Calculated properties

NF3/TiN(100) adsorption system with a bare substrate, molecular adsorbate, areal density 0.86 nm⁻² by r2SCAN+rVV10 (remark: the program warned about an electronic state; at best metastable, as a reacted form is lower in r2SCAN+rVV10) -> length of the shortest adsorbate-to-surface N-Ti bond 2.39 Å, largest-magnitude change in F-N bond length on adsorption (signed) 0.007 Å